Calculated properties

Crystal & Symmetry & System & Method & Result & observed \\
\hline
tetragonal Fe$_{3}$B$_{2}$ & P4/mbm, no. 127 & P = 3 GPa & DFT-PBEsol & computed band gap 0.00 eV & - \\
orthorhombic yttrium sesquisulfide & Fddd, no. 70 & - & mBEEF & onset of strong absorption (10 per μm) 3.327 eV; reflectance at 589 nm 17.96 %; refractive index at 589 nm 2.471; extinction coefficient at 589 nm 0.000; refractive index at 193 nm 2.373; extinction coefficient at 193 nm 1.472 & Y2S3 (P21/m): refractive index = 2.61 (at 589 nm) \\
tetragonal Ru$_{2}$MnAs & P4/mmm, no. 123 & parallel spin configuration & DFT (r2SCAN) & magnetic moment 0.94 μB/atom & - \\
orthorhombic Sc$_{3}$GaN$_{4}$ & Imm2, no. 44 & - & DFT (r2SCAN) & formation energy -1.63 eV/atom & - \\